Q: What does HSE06 ΔSCF give for a Hf atom (bonded to 5 O at 1.98 to 2.15 Å; 2.0 Å from the defect's centre; 0.2 Å into the amorphous SiO2 from the SiO2/HfO2 interface nearest the channel's upper face) at an O vacancy (charge 0; 1.5 Å into the amorphous HfO2 from the SiO2/HfO2 interface nearest the channel's upper face) in a stack of HfO2/SiO2 on Si(110) (remark: atoms' shifts narrowly missed their lab check; one small model of the interface; a final state kept from drawing electrons into an empty level; the frozen core made Hf's shifts 21% too large in test molecules; includes this model's interface dipole)?
A: The Hf 4f binding energy shift relative to the average inside the defect-free amorphous HfO2 is -0.02 eV.